Task: estimate the HSE06 (relaxed in HSE06) result for the O-site F dopant in amorphous InGaZnO (In/Ga/Zn = 1/3/6) (O site originally coordinated by two Ga (1.82, 1.90 Å) and one Zn (2.02 Å), Fermi level at the CBM, referenced to ½F2 and ½O2) (remark: a learned potential made the glass; not checked against measurements; one site in one model; a lower form of another sort isn't counted).
Answer: formation energy (charge -1) 0.25 eV